First-principles data

silicon carbodiimide nitride [Aea2, #41], ruthenium incorporated on the carbon sublattice by HSE → minimum Ru–N interatomic distance in charge state -1 1.73 angstrom, off-centre displacement of the Ru atom at charge -1 1.20 angstrom, minimum Ru–N interatomic distance in charge state -2 1.72 angstrom, off-centre displacement of the Ru atom at charge -2 1.14 angstrom, minimum Ru–N interatomic distance in charge state -4 1.88 angstrom, off-centre displacement of the Ru atom at charge -4 1.79 angstrom